Computed values

Task: estimate the VASP (PBEsol) result for InP doped to 10^17.05 cm⁻³ with magnesium and grown at 800 °C with the anion chemical potential a fraction 0.7 of the way from the anion-poor to the anion-rich limit.
Answer: log₁₀(p/cm⁻³) 17.03, log10 of the compensating charge density in cm⁻³ 14.7 and supersaturation expressed as a chemical potential difference -0.449 eV

Q: What does our DFT code (r2SCAN) give for Si with 10% Ge, doped with 10^20.1 cm⁻³ Ga, grown at 700 °C?
A: The log₁₀(p/cm⁻³) is 20.10, the acceptor level above the valence band maximum is 0.0367 eV and the supersaturation expressed as a chemical potential difference is 0.100 eV.

Task: estimate the VASP (PBEsol with hybrid band edges) result for (Na, Sb)-codoped SnS (10^20.4 and 10^20.4 cm⁻³, respectively) grown at 700 °C with anion share 1 under a hydrogen partial pressure of 10^−2.5 bar and post-annealed at 275 °C (remark: hydrogen from H2 or its compound with the anion, whichever gives it the lower chemical potential).
Answer: log₁₀(p/cm⁻³) 19.89, acceptor level above the valence band maximum 0.00140 eV, log₁₀ of the solubility C_sol in cm⁻³ 20.74 and supersaturation expressed as a chemical potential difference -0.104 eV

Task: estimate the VASP (PBEsol with hybrid band edges) result for CuGaSe2 with 10% CuInSe2, doped with 10^15 cm⁻³ Zn, grown at 580 °C with anion share 1 and copper share 0.8 and 10^0 bar of hydrogen, annealed at 350 °C.
Answer: log₁₀(p/cm⁻³) 17.95, log10 of the compensating charge density in cm⁻³ 20.03 and supersaturation expressed as a chemical potential difference -1.16 eV

Q: What does our DFT code (r2SCAN) give for MoS2 doped to 10^20.5 cm⁻³ with niobium and grown at 1100 °C with the anion chemical potential a fraction 0.3 of the way from the anion-poor to the anion-rich limit?
A: The log₁₀(p/cm⁻³) is 20.50 and the supersaturation expressed as a chemical potential difference is -0.0349 eV.

Q: What does VASP (PBEsol with hybrid band edges) give for CuI–20% CuBr solid solution with 10^15 cm⁻³ Zn doping, grown at 260 °C (anion share 0.92)?
A: The log₁₀(p/cm⁻³) is 18.82 and the log10 of the compensating charge density in cm⁻³ is 17.46.

Task: estimate the VASP (PBEsol with hybrid band edges) result for InAs–47% GaAs solid solution with 10^19.15 cm⁻³ Be doping, grown at 900 °C (anion share 0.7).
Answer: log₁₀(p/cm⁻³) 19.15, acceptor level above the valence band maximum 0.0173 eV, log10 of the compensating charge density in cm⁻³ 17.17 and supersaturation expressed as a chemical potential difference -0.337 eV

Q: What does VASP (PBEsol with hybrid band edges) give for WS2 doped to 10^20.45 cm⁻³ with niobium and grown at 1100 °C with the anion chemical potential a fraction 0.9 of the way from the anion-poor to the anion-rich limit?
A: The log₁₀(p/cm⁻³) is 20.45 and the supersaturation expressed as a chemical potential difference is -0.0816 eV.

Q: What does VASP (PBEsol with hybrid band edges) give for GaP–45% GaAs solid solution with 10^19.15 cm⁻³ Be doping, grown at 900 °C (anion share 0.5)?
A: The log₁₀(p/cm⁻³) is 19.15, the log10 of the compensating charge density in cm⁻³ is 16.7 and the supersaturation expressed as a chemical potential difference is -0.263 eV.

Q: What does HSE (33% exact exchange) defect energies in mass action give for SnSe doped to 10^19.75 cm⁻³ with sodium and grown at 700 °C with the anion chemical potential a fraction 1 of the way from the anion-poor to the anion-rich limit?
A: The log₁₀(p/cm⁻³) is 19.98, the log10 of the compensating charge density in cm⁻³ is 16.79, the log₁₀ of the solubility C_sol in cm⁻³ is 20.07 and the supersaturation expressed as a chemical potential difference is -0.101 eV.

Task: estimate the VASP (PBEsol with hybrid band edges) result for MoS2–WS2 alloy (50% WS2) doped with Nb to 10^19.5 cm⁻³, grown at 925 °C, anion share 0.88 and a hydrogen partial pressure of 10^−3.5 bar, with a post-growth anneal at 425 °C (remark: hydrogen from H2 or its compound with the anion, whichever gives it the lower chemical potential).
Answer: log₁₀(p/cm⁻³) 18.29, log₁₀ of the solubility C_sol in cm⁻³ 20.45 and supersaturation expressed as a chemical potential difference -0.606 eV

Q: What does HSE (25% exact exchange in Si, 33% in Ge) defect energies with mass action give for GeSi:Ga (50% Si, N_Ga = 10^19.8 cm⁻³, T_growth = 600 °C)?
A: The log₁₀(p/cm⁻³) is 19.80 and the supersaturation expressed as a chemical potential difference is 0.0286 eV.

Task: estimate the VASP (PBEsol with hybrid band edges) result for CuGaS2, doped with 10^15 cm⁻³ Zn, grown at 950 °C with anion share 1 and copper share 1.
Answer: log₁₀(p/cm⁻³) 18.33, log10 of the compensating charge density in cm⁻³ 19.54 and supersaturation expressed as a chemical potential difference -1.62 eV

Q: What does VASP (PBEsol with hybrid band edges) give for Ge, doped with 10^19.95 cm⁻³ Ga, grown at 850 °C with 10^−1.5 bar of hydrogen, annealed at 650 °C?
A: The log₁₀(p/cm⁻³) is 19.95, the acceptor level above the valence band maximum is 0.00817 eV, the log10 of the compensating charge density in cm⁻³ is 12.85, the log₁₀ of the solubility C_sol in cm⁻³ is 20.63 and the supersaturation expressed as a chemical potential difference is -0.449 eV.

Q: What does VASP (PBEsol) give for GaSb doped to 10^19.52 cm⁻³ with zinc and grown at 550 °C with the anion chemical potential a fraction 0.5 of the way from the anion-poor to the anion-rich limit?
A: The log₁₀(p/cm⁻³) is 19.58, the acceptor level above the valence band maximum is 0.0105 eV, the log10 of the compensating charge density in cm⁻³ is 13.79, the log₁₀ of the solubility C_sol in cm⁻³ is 20.59 and the supersaturation expressed as a chemical potential difference is -0.547 eV.

Q: What does our DFT code (r2SCAN) give for GaAs doped to 10^15.4 cm⁻³ with zinc and grown at 480 °C with the anion chemical potential a fraction 0.8 of the way from the anion-poor to the anion-rich limit?
A: The log₁₀(p/cm⁻³) is 15.40, the acceptor level above the valence band maximum is 0.0222 eV, the log₁₀ of the solubility C_sol in cm⁻³ is 20.12 and the supersaturation expressed as a chemical potential difference is -1.23 eV.